DFT results

- vacuum-separated ZrO<sub>2</sub> (101) slab containing 6 cation planes and constructed from the tetragonal structure (space group P42/nmc), indexed on a 3.6 × 3.6 × 5.2 Å cell, bare, doped with 2 Gd for Zr and 1 O vacancy per 45 Å² cell, dopants in the second cation layer: r²SCAN on r²SCAN+rVV10 geometries (remark: not checked against measurements) solution energy relative to bixbyite Gd<sub>2</sub>O<sub>3</sub> and monoclinic ZrO<sub>2</sub> -0.604 eV per Gd, change in vacuum-level offset upon doping (face nearer the dopants minus far face) -1.07 eV
- unsupported (100) nanosheet comprising 6 cationic layers of orthorhombic Pca21-Hf<sub>0.5</sub>Zr<sub>0.5</sub>O<sub>2</sub>, polar axis c, Hf and Zr in alternate planes, 1×2 cell, bare, doped with 2 Gd for Hf and 1 O vacancy per 51 Å² cell, dopants in the outermost cation layer at the face with the lower vacuum level before doping: PBEsol on r²SCAN+rVV10 geometries (remark: not checked against measurements; the doped film is only metastable) solution energy relative to bixbyite Gd<sub>2</sub>O<sub>3</sub> and monoclinic HfO<sub>2</sub> 0.016 eV per Gd, Δ(ΔE<sub>vac</sub>) on doping (higher minus lower vacuum-level face of the undoped film) 1.26 eV
- unsupported (100) nanosheet comprising 6 cationic layers of orthorhombic Pca21-HfO<sub>2</sub>, polar axis c, 1×2 cell, bare, doped with 2 Gd for Hf and 1 O vacancy per 51 Å² cell, dopants in the second cation layer: r²SCAN on r²SCAN+rVV10 geometries (remark: not checked against measurements) solution energy relative to bixbyite Gd<sub>2</sub>O<sub>3</sub> and monoclinic HfO<sub>2</sub> 0.582 eV per Gd, change in vacuum-level offset upon doping (face nearer the dopants minus far face) -0.55 eV